Simulation summary

## N(CH$_3$)$_3$ on Rh(111), in-plane cell area 1.01 nm²
RPBE//rev-vdW-DF2 results
remark: at best metastable in rev-vdW-DF2
coverage-averaged adsorption energy at 4.0/nm², per adsorbate, negative when stable: 0.83 eV

## an adlayer of C6H6 on Mo(110), 1.12 nm² cell
r2SCAN+rVV10//rev-vdW-DF2 results
remark: not checked against measurements; a forced packing, past saturation
coverage-averaged adsorption energy at 3.6/nm², per adsorbate, negative when stable: -1.66 eV

## an adlayer of dmbd on Ru(0001), 1.59 nm² cell, dmbd: 2,3-dimethylbutadiene
rev-vdW-DF2 results
remark: not checked against measurements; a forced packing, past saturation
coverage-averaged adsorption energy at 3.8/nm², per adsorbate, negative when stable: -1.14 eV
coverage-averaged adsorption energy at 4.4/nm², per adsorbate, negative when stable: -0.48 eV

## overlayer of C$_6$H$_6$ on the Si-terminated hexagonal MoSi$_2$(10$\bar{1}$1) surface, in-plane cell area 1.07 nm²
r2SCAN+rVV10//rev-vdW-DF2 results
remark: not checked against measurements; the surface itself rearranges; at best metastable in rev-vdW-DF2; a forced packing, past saturation
coverage-averaged adsorption energy at 3.7/nm², per adsorbate, negative when stable: 0.45 eV

## CH$_3$-covered Co/Si-terminated CoSi$_2$(110), in-plane cell area 1.21 nm²
RPBE//rev-vdW-DF2 results
remark: not checked against measurements
coverage-averaged adsorption energy at 11.5/nm², per adsorbate, negative when stable: -0.98 eV

## an adlayer of CH2CHCHCH2 on Ir(111), 1.03 nm² cell
r2SCAN+rVV10//rev-vdW-DF2 results
remark: a forced packing, past saturation
coverage-averaged adsorption energy at 4.8/nm², per adsorbate, negative when stable: -1.12 eV

## adlayer of NO on the Si termination of C54-structured TiSi$_2$(111), in-plane cell area 1.36 nm²
rev-vdW-DF2 results
remark: not checked against measurements; at best metastable in rev-vdW-DF2; lies above a mixture of thinner and denser layers in rev-vdW-DF2
coverage-averaged adsorption energy at 5.9/nm², per adsorbate, negative when stable: -2.33 eV

## CO-covered Al/Co-terminated CoAl(110), in-plane cell area 0.91 nm²
RPBE//rev-vdW-DF2 results
remark: not checked against measurements; the program warned about an electronic state
coverage-averaged adsorption energy at 4.4/nm², per adsorbate, negative when stable: -1.89 eV